First-principles data

AgGdGe<sub>2</sub>O<sub>6</sub> (space group C2/c, No. 15); PBE+U; cell length a: 10.66 Å; b: 10.09 Å; c lattice constant: 5.725 Å; angle between the a and c axes of the conventional cell: 107.8 degrees